When orthorhombic GaAlPAs (Pmm2) is calculated with vdW-DF-cx, the calculated widest gap near the Fermi level is 1.379 eV and the calculated gap between filled and empty levels is 1.379 eV. When NaBa2O6Cl (Fm-3m) is calculated with PBEsol (remark: doubtful), the mean electronic relative permittivity is 3.997. We ran WC on the (001) surface of LuN (Fm-3m) (9.5 Å film) and found that its calculated band gap is 0.0 eV. In the lab, bulk LuN (rock-salt, Fm-3m) shows a band gap of 1.55 eV. When a slab cut parallel to the (001) plane of KCl (thickness: approx. 12 Å) is calculated with LDA, the electron affinity is 1.6 eV. We ran PBEsol on tetragonal Cd₂Zn₃Te₅ (I-4m2) and found that its formation energy is -0.4 eV/atom. When Y3ScSi6N8O6 (Cm) is calculated with PBEsol, the formation energy is -2.2 eV/atom. We ran PBE on monoclinic Si₆C₃SnGe₂ (Cm) and found that its volume is 17 Å³/atom. When Ta on the W site in a sheet of Cu₂WP₂Cl₂ (sublattice concentration 1/4) is calculated with HSE06, the calculated gap between filled and empty levels is 0.999 eV, the net spin moment of the cell is 1 μB and the largest spin moment on one atom is 0.178 μB. When Fe on the Co site in tetragonal Ta₂Co (I4/mcm) (25% Fe-doped, under -1% (001) epitaxial strain) is calculated with LAK, the density of states within about 0.4 eV of the Fermi level is 0.910 states/eV per atom. We ran PBEsol on Bi substituting for Si in TaSiC2 (P3m1) (1 in 9) and found that its substitution energy is 3.0 eV. We ran r2SCAN+rVV10 on monoclinic WMoO₄ (Cm) and found that its hole mass (harmonic mean over directions) is 0.478 m_e. We ran PBE on triclinic Ti₂SnGeO₈ (P-1) (remark: doubtful: it includes the strain energy of another functional's geometry) and found that its formation energy is -2.2 eV/atom. We ran PBEsol on the (100) surface of Pd2GeSi (Pmn21) (5.2 Å film) and found that its mean distance to the nearest neighbour is 2.408 Å, its distance between the film's outermost nuclei is 3.397 Å and its shortest distance between two atoms is 2.369 Å. We ran optB86b-vdW on the (001) surface of LiAg2 (P2/m) (6.7 Å film) and found that its work function is 4.2 eV. When cubic K₄SeS₄ (P-43m) is calculated with MACE-MPA-0 (machine-learned potential), the shear modulus (Hill average) is 7.25 GPa, the Young's modulus (Hill average) is 19.04 GPa, the elastic constant C11 is 31.78 GPa, the elastic constant C12 is 9.61 GPa, the elastic constant C44 is 5.42 GPa and the highest zone-centre vibration of the computed cell is 286.1 cm⁻¹. When a neutral Ga-site vacancy in trigonal In₃GaN₃As (P3m1) (supercell size: 32 atoms) is calculated with HSEsol, the calculated gap between filled and empty levels is 0.000 eV.